When a (010)-oriented SrSnS3 surface (Pnma) (7.7 Å film) is calculated with PBEsol, the conduction band minimum below the vacuum level is 4.42 eV.
When a (0001)-oriented CO2 surface (P3121) (6.1 Å film) is calculated with PBE+D3(BJ), the conduction band minimum below the vacuum level is 4.10 eV.
When a (100)-oriented ordered NaCl0.2Br0.8 surface (I4/mmm) (6.3 Å film) is calculated with PBE, the conduction band minimum below the vacuum level is 2.37 eV.
When a two-dimensional (2D) nanosheet of Sb2SeSTe (P2/m) (1 layer) is calculated with PBE+D3(BJ), the conduction band minimum below the vacuum level is 4.70 eV.
We ran rev-vdW-DF2 on a (001)-oriented t-LaNbO4 surface (5.9 Å film) and found that its conduction band minimum below the vacuum level is 2.75 eV.
As measured, SnO2 (P42/mnm) has an electron affinity of 4.8 eV. We ran PBEsol on a (001)-oriented rutile SnO2 surface (P42/mnm) (4.8 Å film) and found that its conduction band minimum below the vacuum level is 5.72 eV.
When a (10-10) film of MgCd2Zn3O6 (about 10 Å thick ({11-20} on the underlying hexagonal axes)) is calculated with r²SCAN, the conduction band minimum below the vacuum level is 4.47 eV.
We ran PBEsol on a (11-20)-oriented ordered In0.4Ga0.6P0.2As0.8 surface (R3m) (4.1 Å film) and found that its conduction band minimum below the vacuum level is 3.69 eV.
We ran HSE06 on the (11-20) surface of In2AlP3 (P3m1) (4.1 Å film) and found that its conduction band minimum below the vacuum level is 3.36 eV.
We ran PBE+D3(BJ) on a (100)-oriented InAlO3 surface (C2/m) (12.8 Å film) and found that its conduction band minimum below the vacuum level is 4.41 eV.
We ran LDA on a (100)-oriented monoclinic GaAlO3 surface (C2/m) (11.8 Å film) and found that its conduction band minimum below the vacuum level is 4.46 eV.
When BN (cubic, F-43m) is measured, the electron affinity is -0.3 eV. When a two-dimensional (2D) nanosheet of r-BN (R3m) (2 layers) is calculated with r²SCAN+rVV10 (remark: doubtful), the conduction band minimum below the vacuum level is 0.90 eV.
We ran r²SCAN+D3(BJ) on a two-dimensional (2D) nanosheet of ordered InTe0.25Se0.25S0.5 (Cm) (3 layers) (remark: doubtful) and found that its conduction band minimum below the vacuum level is 4.16 eV.
When the (110) surface of GaP (F-43m) is measured, the electron affinity is 3.45 eV (single crystal, (110) face, cleaved surface, approximate preliminary value, photoemission). We ran PBEsol on a (110)-oriented GaP surface (11.6 Å film) and found that its conduction band minimum below the vacuum level is 4.31 eV.
We ran PBEsol on a (100)-oriented InAgTe2 surface (P-421m) (11.0 Å film) and found that its conduction band minimum below the vacuum level is 4.67 eV.
When a (010)-oriented ordered Sc0.8Al0.2N surface (Immm) (6.7 Å film) is calculated with r²SCAN, the conduction band minimum below the vacuum level is 2.94 eV.